Computed values

PtCr₃ (P6₃/mmc)
functional: DFT-PBEsol
ΔH_f: 0.0 eV atom⁻¹